Formula, Method, Remark, Result
GeAsSe(001) with a NiS(11-20) overlayer, r2SCAN+rVV10, -, shortest distance across the interface 3.35 Å; dipole potential step across the interface 0.35 eV
Pt3Ga on c-BN(001), r2SCAN, -, interfacial energy per unit area (γ_int) 3.97 J/m²
NaTmS2(10-14)/AgLaOS(001) interface, r2SCAN+rVV10 with HSE06 band edges, 4f levels left out, valence band discontinuity ΔEv (positive if higher in the film) -0.26 eV; conduction band discontinuity ΔEc (positive if higher in the film) 0.51 eV
TiSi3 on a-HfO2, r2SCAN with HSE06 band edges, a learned potential made the glass; doubtful, p-type SBH 4.048 eV
MgTi2O5(001)/cubic C(110) interface, r2SCAN+rVV10 with HSE06 band edges, -, valence band discontinuity ΔEv (positive if higher in the film) -2.14 eV; conduction band discontinuity ΔEc (positive if higher in the film) -2.99 eV
CaCN2(01-12)/cubic ZrO2(111) interface, r2SCAN+rVV10 with HSE06 band edges, -, valence band discontinuity ΔEv (positive if higher in the film) 1.21 eV; conduction band discontinuity ΔEc (positive if higher in the film) 1.07 eV
ZrH/ZnO(0001) stack, r2SCAN with HSE06 band edges, this method failed its lab check, n-type SBH 0.06 eV; p-type SBH 2.43 eV
Ca2Si(001)/La2SiO5(10-1) interface, r2SCAN+rVV10 with HSE06 band edges, -, valence band discontinuity ΔEv (positive if higher in the film) 4.31 eV; conduction band discontinuity ΔEc (positive if higher in the film) -1.25 eV
Ta/SiGe(100) stack, r2SCAN with HSE06 band edges, this method failed a lab check: a barrier's change between two contacts on one III–V crystal; this method failed a lab check: a barrier's change between two nitrides or other such compounds on Si or Ge, n-type SBH 0.56 eV; p-type SBH 0.48 eV
hexagonal MoTe2(0001) with a Cs2TeBr6(111) overlayer, r2SCAN+rVV10, -, work of separation (WoS) 0.25 J/m²; shortest distance across the interface 3.77 Å; dipole potential step across the interface -0.16 eV
AlP(110) with a SrHBr(001) overlayer, r2SCAN+rVV10, -, work of separation (WoS) 0.17 J/m²; shortest distance across the interface 3.43 Å; dipole potential step across the interface -0.04 eV
ZnGa2O4(100)/orthorhombic BaTiO3(100) interface, r2SCAN+rVV10 with HSE06 band edges, -, valence band discontinuity ΔEv (positive if higher in the film) -1.67 eV; conduction band discontinuity ΔEc (positive if higher in the film) -0.77 eV